{"formula": "C2H4N2S2", "sg": "P21/c", "xc": "evGW0@r2SCAN", "computed smallest direct gap [eV]": 4.547}
{"formula": "Zr4TiZn5", "sg": "P4/mmm", "xc": "TASK", "reflectance at 589 nm [%]": 52.81, "refractive index at 589 nm": 3.818, "extinction coefficient at 589 nm": 3.025, "refractive index at 193 nm": 1.876, "extinction coefficient at 193 nm": 1.636}
{"formula": "tetragonal indium monotelluride", "case": "+2.4% strain applied along the [001] axis", "xc": "LDA", "energy relative to the unstrained cell [meV/atom]": 2.103, "uniaxial stress, positive in tension [GPa]": 1.018}
{"formula": "BaVO2H", "sg": "P4/mmm", "xc": "PBEsol+DMFT", "largest lasting moment of a d shell in the paramagnet [μB]": 1.924, "largest instantaneous moment of a d shell [μB]": 2.216, "mass enhancement of the quasiparticles": 7.723}